Calculated properties

formula & space group & system & theory & remark & work function [eV] \\
\hline
YPt2Cu2 & I4/mmm, No. 139 & (100) slab, film 5.6 angstroms in thickness & HSE12s & doubtful & 3.72 \\
La6NSe3S2 & C2/m, No. 12 & (010) slab, film 12.3 angstroms in thickness & hybrid DFT (HSE06) & - & 2.52 \\
PtCu & Pmc2_1, No. 26 & (110) slab, film 11.4 angstroms in thickness & r²SCAN+SOC & - & 5.02 \\
Nb2NiGe2 & C2/m, No. 12 & (001) slab, film 8.2 angstroms in thickness & DFT (r2SCAN) & - & 4.09 \\
Ru2CoNi & P-6m2, No. 187 & (11-20) slab, film 7.8 angstroms in thickness & DFT (LDA) & - & 4.83 \\
Ti4C3Bi & R-3m, No. 166 & (11-20) slab, film 7.9 angstroms in thickness & HSE12 & - & 3.64 \\
VAu3 & P63/mmc & (0001) surface, 4.6 Å film & DFT-PBEsol & not the ground state & 4.92 \\
CaAgGe2 & P21/m & (010) surface, 8.5 Å film & DFT-PBEsol & - & 4.07 \\
ScZr2In3 & Cmmm, No. 65 & (010) slab, film 13.3 angstroms in thickness & DFT (r2SCAN) & - & 3.94 \\
CaZn2GaAl & I-4m2 & (100) surface, 4.1 Å film & EV93 & - & 3.22 \\
Ca5Pd4Au & P4/mmm, No. 123 & (101) slab, film 13.7 angstroms in thickness & DFT (r2SCAN) & - & 3.35 \\
HfTi2Si2 & P4/mbm, No. 127 & (101) slab, film 10.5 angstroms in thickness & N12 & - & 3.45 \\
Ru4Rh3 & P6_3/m, No. 176 & (0001) slab, film 8.5 angstroms in thickness & HSE12 & - & 5.01 \\
Zr2TiN & P6_3/mmc, No. 194 & (11-20) slab, film 6.3 angstroms in thickness & DFT (LDA) & - & 3.24 \\
Nb2CSe2 & R-3m, No. 166 & 2D sheet, N = 3 layers & rVV10 & doubtful: the differences between the cells may be largely numerical noise or rounding & 5.17 \\
MoPt5 & - & (010)-oriented slab, about 12 Å thick, with gold in place of the outermost platinum & hybrid DFT (HSE06) & - & 5.13 \\
Sc3Ga & Pm-3m, No. 221 & (311) slab, film 7.8 angstroms in thickness & DFT (r2SCAN) & - & 3.36 \\
TiCoP & Pnma, No. 62 & (001) slab, film 10.2 angstroms in thickness & r²SCAN+rVV10 & - & 3.82 \\
LaRhPdSi2 & I-4m2, No. 119 & (100) slab, film 6.2 angstroms in thickness & DFT-PBEsol & - & 3.87 \\
Pt2In3 & P-3m1, No. 164 & (10-10) slab, film 3.9 angstroms in thickness & DFT (LDA) & - & 4.37 \\
V3Ag2 & I4/mmm, No. 139 & (110) slab, film 6.4 angstroms in thickness & r²SCAN+SOC & - & 4.38 \\
CaCuP2 & - & (100)-oriented slab, slab thickness of about 10 Å, indexed in the ordered cell, Ca atoms nearest the surface replaced with La & DFT-PBEsol & - & 3.97 \\
ordered Ba0.5Sr0.5ZnSn & P-3m1, No. 164 & (11-20) slab, film 6.9 angstroms in thickness & r²SCAN+SOC & - & 3.57 \\
Mg5PdCu4 & P4/mmm & (110) surface, 6.6 Å film & DFT (r2SCAN) & - & 4.04 \\
MgTi2Mo & P4/mmm & (110) surface, 4.5 Å film & optPBE-vdW & - & 4.20 \\
YPd2Zn4 & P4_2/mnm, No. 136 & (100) slab, film 7.3 angstroms in thickness & HISS & - & 4.02 \\
CoGa2Al6 & Immm & (001) surface, 18.7 Å film & hybrid DFT (HSE06) & - & 4.48 \\
Hf2VPt & P4/mmm, No. 123 & (110) slab, film 9.2 angstroms in thickness & vdW-DF2 & doubtful & 4.42 \\
PdCu2 & I4/mmm, No. 139 & (001) slab, film 13.4 angstroms in thickness & vdW-DF-cx & - & 4.20 \\
ScW & P4/nmm & (001) surface, 15.0 Å film & DFT (r2SCAN) & - & 3.00 \\
ordered Ba0.5Sr0.5Al & Cmcm, No. 63 & (100) slab, film 9.0 angstroms in thickness & DFT-PBEsol & - & 2.97 \\
Nb2VWC3 & R3m & (11-20) surface, 7.7 Å film & DFT-PBEsol & - & 3.87 \\